{"formula": "HgNbO3", "sg": "I4122, No. 98", "xc": "HSE06", "calculated minimum direct energy gap [eV]": 3.95}